Computed values

When holes in ε-Ag2V4O11 (C2/m) is calculated with r²SCAN + spin-orbit coupling (remark: The undoped crystal's own electrons and holes change the coefficient by 10 μV/K or more up to 10¹⁸ per cm³ at 600 K and up to 10²⁰ at 900 K, and the second set's often at heavier doping and lower temperature too. Those values, of which some even have their sign reversed, hang on the gap, and on giving electrons and holes the same relaxation time. r2SCAN usually makes a gap too narrow. HSE06 gives these bands a gap of 1.87 eV), the 600 K Seebeck coefficient when doped to 1e+18 carriers per cubic centimeter is 412 μV/K, the 600 K Seebeck coefficient when doped to 1e+19 carriers per cubic centimeter is 556 μV/K, the 600 K Seebeck coefficient when doped to 1e+20 carriers per cubic centimeter is 363 μV/K and the 600 K Seebeck coefficient when doped to 1e+21 carriers per cubic centimeter is 167 μV/K.
We ran r²SCAN + spin-orbit coupling on electrons in rock-salt CaTe (Fm-3m) and found that its 600 K Seebeck coefficient when doped to 1e+18 carriers per cubic centimeter is -577 μV/K, its 600 K Seebeck coefficient when doped to 1e+19 carriers per cubic centimeter is -380 μV/K, its 600 K Seebeck coefficient when doped to 1e+20 carriers per cubic centimeter is -192 μV/K and its 600 K Seebeck coefficient when doped to 1e+21 carriers per cubic centimeter is -59 μV/K.